DFT results

crystal, system, theory, remark, result
monoclinic ZrO2 (P21/c) alloyed with Sn at 6.25% of the metal sites, "-2% biaxial strain relative to the polar phase's (111) plane, lowest-energy orientation for this phase, one Zr30Sn2O64 SQS cell", r2SCAN+rVV10, the monoclinic phase is strongly distorted, mass density 5.963 g/cm^3; effective polar optical phonon frequency 319 cm-1
As in place of Si at the coincidence phase boundary where Si-terminated NiSi2(111) meets Si-terminated 3C-SiC(111), "A = 1.13 nm² per solute, coincidence lattice of 9:13 surface meshes, azimuthal rotation 13.9°, SiC strained by 2.9% and 2.9%", RPBE, "the same calculation in r2SCAN missed its lab check; an idealized interface, with no sites tried inside the SiC; the conductor would break within itself first; includes a transfer of charge that parted faces wouldn't have", "Δ(2γ_int) per solute atom in the Rice-Wang model, solute on the SiC fracture surface (negative = embrittling) -1.83 eV"
Pt(111)-mediated conversion of the BOC(CH3)(CHC(CH3)(O)) adsorbate to acetylacetonate and B adspecies, acac: acetylacetonate, harmonic transition-state theory on rev-vdW-DF2, this method missed its lab check on barriers, "decadic logarithm of the forward rate coefficient in s⁻¹ at 200 °C -3.9; decadic logarithm of the forward rate coefficient in s⁻¹ at 300 °C -0.8; decadic logarithm of the forward rate coefficient in s⁻¹ at 400 °C 1.4; common logarithm of the rate constant of the back reaction in s⁻¹ per site, at 300 °C and unit coverages 11.4"
"aqueous conversion of [InI2(H2O)4]⁺ (distorted octahedral, singlet) to [InI2(H2O)3]⁺ (trigonal bipyramidal, singlet)", mass-balanced with liquid-phase water, LC-ωPBE-D3(BJ)/SMD//B3LYP-D4 with no outer waters, not checked against measurements, standard-state Gibbs free energy change (25 °C) 7.3 kJ/mol
reaction Rh(acac)(cod)(g) → Rh(s) + cod(g) + 4/5 Hacac(g) + 3/10 C2H2(g) + 2/5 CO(g), "Hacac: acetylacetone (enol), acac: acetylacetonate, cod: 1,5-cyclooctadiene", RPBE//rev-vdW-DF2, "this method missed its lab check, putting depositions too far uphill", ΔE_elec of reaction 0.97 eV; Gibbs free energy of reaction at 200 °C and 1 bar partial pressure of each gas -0.46 eV; Gibbs free energy of reaction at 300 °C and 1 bar partial pressure of each gas -0.73 eV; Gibbs free energy of reaction at 400 °C and 1 bar partial pressure of each gas -1.00 eV
Si36O75H6 model of amorphous SiO2 with a 1:6 OH-to-Si ratio, "reaction Si-O + HBr → Si-Br + H-O of one molecule with one Si-O bond, for cleavage of one 1.64 Å bond selected for a low transition-state energy, where the attacked Si has 4 O neighbors and the departing O has 2 Si neighbors, with an Si–O–Si angle of 125°", r2SCAN on r2SCAN+rVV10 geometries, the same calculation in r2SCAN+rVV10 missed its lab check on reaction energies; the glass is a bond-switching model, product-state energy with the free molecule plus empty glass as the zero of energy (negative = more stable) 0.59 eV
clean InN (11-20), "reaction AlCl3(g) → AlCl2* + Cl* (dissociative adsorption; AlCl2 goes to the In atom and Cl to the N atom) at two bonded surface atoms (bare In and bare N), slab model with a 1.40 nm² lateral cell", r2SCAN+rVV10, -, "qB(reacting N, TS) -1.04 e; qB(reacting In, TS) 1.04 e; qB(reacting Al, TS) 2.41 e; qB(reacting Cl, TS) -0.26 e"
rhombohedral perovskite LaAlO3, "vanadium incorporated on the Al sublattice, μ_tot(q = +2) = 0 μB, μ_tot(q = +1) = 1 μB", HSE, such energies were too low in their lab check, "vertical photoluminescence energy for electron capture at charge +2 2.94 eV; E_abs for electron photoemission to the conduction band from q = +1 (vertical) 4.80 eV; vertical optical emission energy, defect to valence band, charge +1 before capture 0.67 eV; vertical valence-band-to-defect transition energy, initial charge +2 2.53 eV"
α-cristobalite SiO2(101) with 4.9 Q3 silanols (single Si-OH) per nm², "reaction O-Ni(C5H5)* + NH3 → O-Ni(NH2)* + CpH (co-reactant's ligand exchange; following O-H* + NiCp2 → O-Ni(C5H5)* + CpH; the grafted Ni is bonded to one O of the surface), slab model with a 1.63 nm² lateral cell", transition-state theory on rev-vdW-DF2//r2SCAN+rVV10, r2SCAN+rVV10 missed its lab check on barriers; the products lie above the transition state, "base-10 logarithm of the per-site rate (s⁻¹, per free site) of barrier crossing from the gas at 1 Torr and 100 °C -14.6; base-10 logarithm of the per-site rate (s⁻¹, per free site) of barrier crossing from the gas at 1 Torr and 200 °C -11.1; base-10 logarithm of the per-site rate (s⁻¹, per free site) of barrier crossing from the gas at 1 Torr and 300 °C -8.8; base-10 logarithm of the per-site rate (s⁻¹, per free site) of barrier crossing from the gas at 1 Torr and 400 °C -7.2; log10[k(100 °C)/s⁻¹], starting from the adsorbed state -14.4; log10[k(200 °C)/s⁻¹], starting from the adsorbed state -8.7"
"H-covered Si0.5Ge0.5(100) surface (2×1, 1 H on each dimer atom)", "etch step (*Si)2Si(OH)2 + H2O(g) + H2O(g) → (*Si)Si(OH)3 + *SiH + H2O(g) (H2O breaking the Si-Si back bond, with a second H2O as the proton's relay; once the site has reacted with 1 H2O), Si site, nearest neighbors before the step: O 1.64 Å, O 1.65 Å, Si 2.36 Å, Si 2.36 Å, bond broken: 2.36 Å, cell area: 1.22 nm²", HSE06-D3(BJ)//r2SCAN+rVV10, "its k-points omit Γ, so the gap may be too wide; one random arrangement of the alloy", vacuum-referenced energy of the slab's lowest unoccupied state after reaction and desorption of any volatile product -3.16 eV
amorphous TiO2, "reaction Ti-O + H2S → Ti-SH + H-O of one molecule with one Ti-O bond, at one 2.08 Å bond picked for a low transition state and for a low product, with the attacked Ti bonded to 5 O, and the leaving O to 2 Ti at an angle of 143° to the bond, in the product", r2SCAN+rVV10, a learned potential made the glass; other bonds change too; the attacked bond doesn't fully break, net charge on the attacked Ti by Bader partitioning 2.28 e; net Bader charge on the departing O -1.26 e; net atomic charge of the molecule's S from Bader analysis -0.46 e; partial charge (Bader) on the transferred H 0.66 e
amorphous indium gallium oxide with an atomic In:Ga ratio of 2:1, "O atom (bonded to 3 In; 2.76 Å from the defect) at interstitial H (charge -1; as H on metal; nearest metals In at 1.7 Å, In at 2.7 Å, In at 2.9 Å, In at 3.3 Å and In at 3.4 Å)", r²SCAN, such values missed their lab check; a learned potential made the glass; usually not the lowest form at this charge; includes a lasting rearrangement of the glass, nuclear quadrupole coupling constant C_Q of ¹⁷O 4.47 MHz; quadrupole asymmetry parameter η 0.30
SiH3Cl adsorbed on Ni/Si-terminated NiSi(111) precovered with 1.7 CH2CHCH2 per nm², 1.16 nm² cell, optB88-vdW//rev-vdW-DF2, the same calculation in rev-vdW-DF2 missed its lab check on clean surfaces; it binds differently on the clean surface, "E_ads − E_ads(clean surface), positive if weaker -0.03 eV"
amorphous gallium zinc oxide with an atomic Ga:Zn ratio of 1:1, "Ga atom (bonded to 4 O at 1.84 to 1.87 Å) (the higher in coupling of 2 such), no defects, quench #7", r²SCAN, such values missed their lab check; a learned potential made the glass, NQCC C_Q for Ga-71 15.8 MHz; quadrupole asymmetry parameter η 0.29
c-BN, "B vacancy defect, net magnetization 2 μB (q = +1), 3 μB (q = 0), metastable geometry for q = +1", r²SCAN, may be a broken-symmetry spin state; one charge would lose its carrier to a band; such values missed their lab check, "E(q = +1, Req of q = 0) − E(q = +1, Req of q = +1) 0.23 eV; Huang–Rhys factor in charge state +1, starting from the geometry of charge state 0 1.9; ħΩ (charge +1, +1/0 configuration coordinate) 86 meV; E(q = 0, Req of q = +1) − E(q = 0, Req of q = 0) 0.24 eV; Huang–Rhys factor in charge state 0, starting from the geometry of charge state +1 1.9; ħΩ (charge 0, +1/0 configuration coordinate) 92 meV"
cyclo[C(CH2CH3)CH2CH2CH2CH](ads) → cyclo[C(CH2CH3)CH2CH2CHCH](ads) + H(ads) over Al-terminated Ni2Al3 (10-11), -, RPBE//rev-vdW-DF2, not checked against measurements, reaction energy at infinite separation of the adsorbed species 0.05 eV